rev-vdW-DF2 with spin-orbit coupling gives bilayer α-In₂Se₃ with AbBcA BaCcB stacking (tetrahedral sides facing away from each other) (under a vertical pressure of 8 GPa, sites lettered from the bottom, anions in capitals) (remark: not checked against measurements; rough, as the gap is nearly or fully closed; a layer's own planes slip at some shifts, so it may keep its form only by symmetry; the stacking is a saddle in r2SCAN+rVV10 once the layers' own planes may shear) an interlayer electrostatic potential difference (top minus bottom, averaged over each layer's atoms) of 78.4 mV.